DFT results

phosphosilicate glass (PSG) with P:Si = 1:8 (Si32P4O74 model), reaction P-O + CH3OH → P-OCH3 + H-O of one molecule with one P-O bond, in the final state of the reaction at P in 4-fold O coordination, cleaving a typical 1.58 Å bond to O that linked 2 P at an angle of 132° by r2SCAN+rVV10 (remark: the glass is a bond-switching model) → Bader effective charge of the P being attacked 3.79 e, Bader charge on the leaving O atom -1.47 e, net Bader charge on the reacting molecule's O -1.36 e, q_Bader(transferred H) 0.70 e